{"formula": "Li2SnTeO6", "sg": "Pnn2", "xc": "r2SCAN+rVV10", "ΔHf [eV atom⁻¹]": -1.81}
{"formula": "copper germanium selenide (Cu2GeSe3)", "sg": "Cc", "xc": "r²SCAN", "G [GPa]": 30, "Young's modulus [GPa]": 77}
{"formula": "Mg4TiN4", "sg": "Cmcm", "case": "temperature: 300", "xc": "r²SCAN", "r2SCAN-BTE phonon thermal conductivity at room temperature, maximised over all directions [W/m·K]": 15.45, "isotropic average of the lattice thermal conductivity tensor at room temperature without isotopic disorder (phonon Boltzmann equation, r2SCAN meta-GGA) [W/m·K]": 13.86, "four-phonon scattering rate of heat-carrying phonons normalized to their total rate at room temperature (Boltzmann equation, r2SCAN functional) [%]": 3.4, "mean free path above which phonons carry half of the heat at room temperature (Boltzmann transport, r²SCAN) [nm]": 56.9, "lattice thermal conductivity along the a axis at room temperature from the Boltzmann transport equation with r2SCAN [W/m·K]": 11.91, "component of the lattice thermal conductivity tensor along b at room temperature (DFT-r2SCAN, BTE) [W/m·K]": 13.52}
{"formula": "CaGa2O4", "sg": "P21/c", "case": "(111) surface", "xc": "r²SCAN", "specific surface energy [J m-2]": 1.25}